Q: What does v2-sregTM give for N-site As (site 1 of 2) in rhombohedral Ti2NbMo3N6 (space group R3) (site fraction 1/24)?
A: The density of states within about 0.4 eV of the Fermi level is 0.360 states/eV per atom.

Task: estimate the r2SCAN result for hexagonal PtPd3 (space group P-6m2).
Answer: density of states within about 0.4 eV of the Fermi level 1.663 states/eV per atom

Q: What does r2SCAN give for a neutral Si vacancy in Y2Ir4Ge3Si (space group P-4m2) (40-atom cell)?
A: The density of states within about 0.4 eV of the Fermi level is 0.474 states/eV per atom.

Task: estimate the PBEsol result for cubic Sr2FeNiO6 (space group Fm-3m).
Answer: density of states within about 0.4 eV of the Fermi level 0.564 states/eV per atom and largest spin moment on one atom 2.465 μB

Task: estimate the HSE06 result for a neutral O interstitial in YAl6 (space group P4/nbm) (28-atom cell).
Answer: density of states within about 0.4 eV of the Fermi level 0.219 states/eV per atom

Task: estimate the r2SCAN result for monoclinic Co2Ni3Al5 (space group C2/m).
Answer: density of states within about 0.4 eV of the Fermi level 0.567 states/eV per atom

Task: estimate the PBEsol result for Ta4W3Ru (space group Pmmm).
Answer: density of states within about 0.4 eV of the Fermi level 0.492 states/eV per atom

Task: estimate the HSE06 result for Si-site Pd in A15 trimolybdenum silicide (site fraction 1/8).
Answer: density of states within about 0.4 eV of the Fermi level 0.382 states/eV per atom

Q: What does OFR2 give for neutral antisite Al on the Co sublattice in tetragonal CoAl5 (space group I4/mcm) (24-atom host supercell)?
A: The density of states within about 0.4 eV of the Fermi level is 0.346 states/eV per atom.

Task: estimate the BEEF-vdW result for Ni2CoCu5Al8 (space group Amm2).
Answer: density of states within about 0.4 eV of the Fermi level 0.247 states/eV per atom

Q: What does PBEsol give for SnGe (space group P-4m2)?
A: The density of states within about 0.4 eV of the Fermi level is 0.138 states/eV per atom.

Q: What does optB88-vdW give for hexagonal aluminum diboride (space group P6/mmm)?
A: The density of states within about 0.4 eV of the Fermi level is 0.125 states/eV per atom.

Q: What does HSE12s give for neutral interstitial O in monoclinic La6CO5 (space group C2/m) (36-atom host supercell)?
A: The density of states within about 0.4 eV of the Fermi level is 0.259 states/eV per atom.

Task: estimate the optB88-vdW result for orthorhombic Zr3Ti4As4 (space group Immm).
Answer: density of states within about 0.4 eV of the Fermi level 0.708 states/eV per atom

Q: What does PBEsol give for Cl substituting for S (3-fold site) in HfSnS2Se2 (space group C2) (1 in 8)?
A: The density of states within about 0.4 eV of the Fermi level is 0.170 states/eV per atom.

Task: estimate the GAM result for a neutral Ge-on-Ni antisite (4-fold site) in La2Ni3GaGe4 (space group P-4m2) (30-atom cell).
Answer: density of states within about 0.4 eV of the Fermi level 0.389 states/eV per atom